Calculated properties

Crystal & Symmetry & System & Method & Result \\
\hline
ZrCuGa & Imm2, no. 44 & neutral copper antisite on the gallium site (CuGa), 24-atom supercell & HSE06 & density of states within about 0.4 eV of the Fermi level 0.561 states/eV per atom \\
Ba5Sr4Ca4 & P-1, no. 2 & neutral missing calcium atom (VCa) (site 1 of 2), 26-atom supercell & r2SCAN+D4 & density of states within about 0.4 eV of the Fermi level 1.399 states/eV per atom \\
Pt2Sn3 & P6_3/mmc, no. 194 & copper incorporated on the platinum sublattice (CuPt), dopant: Cu, 25% & r2SCAN & density of states within about 0.4 eV of the Fermi level 0.314 states/eV per atom \\
AlB2-type scandium diboride & P6/mmm, no. 191 & carbon incorporated on the boron sublattice (CB), on 1 of 16 sublattice sites & HSE06 & density of states within about 0.4 eV of the Fermi level 0.225 states/eV per atom \\
NiAgCu6 & Pm, no. 6 & neutral missing copper atom (VCu) (next to 4 Ag, 6 Cu and 2 Ni), 32-atom supercell & r2SCAN & density of states within about 0.4 eV of the Fermi level 0.445 states/eV per atom \\
diplatinum silicide & I4/mmm, no. 139 & niobium incorporated on the silicon sublattice (NbSi), on 1 of 8 sublattice sites & r2SCAN & density of states within about 0.4 eV of the Fermi level 0.279 states/eV per atom \\
nickel chromite & I4_1/amd, no. 141 & iron incorporated on the nickel sublattice (FeNi), on 1 of 4 sublattice sites & PBEsol & density of states within about 0.4 eV of the Fermi level 0.957 states/eV per atom; spin polarisation near the Fermi level 5.26 %; net spin moment of the cell 30.08 μB; largest spin moment on one atom 3.451 μB \\
Sc8As3Te4S & R-3m, no. 166 & - & r2SCAN+SOC & density of states within about 0.4 eV of the Fermi level 0.472 states/eV per atom \\